With HISS, we obtain for orthorhombic Fe4Ni3Mn in #47 (remark: doubtful: it relaxed to a cell whose proportions differ from the given one's by over 8%) a magnetic moment per atom of 2.31 μB/atom.
Calculations on Ga4In3P5As2 in R3m (-3% biaxial strain in the (0001) plane) with r²SCAN yield a strain energy per atom of 21.95 meV/atom and an average in-plane stress (σ_xx + σ_yy)/2 (tensile > 0) of -5.258 GPa.